Computed values

Formula	Symmetry	Method	Formation energy [eV atom⁻¹]
titanium zinc nitride (Ti3Zn3N)	Fd-3m, no. 227	PET-OMat-S (machine-learned potential)	-0.74